We ran r²SCAN on pyrite-type nickel diarsenide [Pa-3, no. 205] and found that its E_form is -0.26 eV per atom. We ran r²SCAN on SrZnGeSe4 [I222] and found that its E_form is -1.06 eV per atom.